DFT results

Task: estimate the SevenNet-0 (machine-learned potential) result for In substituting for Al in Pd2Au2Al (I4/mmm) (1 in 5) (remark: doubtful: it relaxed to a cell whose proportions differ from the given one's by over 8%).
Answer: substitution energy 1.4 eV

Q: What does TM give for a neutral v_Cr center (site 2 of 2) in rhombohedral CaCr2HfO6 (R3) (periodic cell with 40 atoms)?
A: The theoretical width of the largest electronic gap close to E_F is 0.707 eV and the theoretical HOMO-LUMO energy gap ΔE_HL is 0.600 eV.

Task: estimate the DFT (PBEsol) result for a neutral v_Mo center in tetragonal Ge2MoSi2W (P4/mmm) (periodic cell with 24 atoms).
Answer: DOS within ~0.4 eV of E_F 0.244 states/eV per atom

Q: What does r²SCAN+D3(BJ) give for an Al_Sn center (site 2 of 2) in trigonal S10Sn4Ti (P-3m1) (1 out of 16) (remark: doubtful: the cells may differ in a second way, such as a distortion that only some of them made, so their differences needn't come from the stated change)?
A: The theoretical width of the largest electronic gap close to E_F is 0.683 eV and the theoretical HOMO-LUMO energy gap ΔE_HL is 0.000 eV.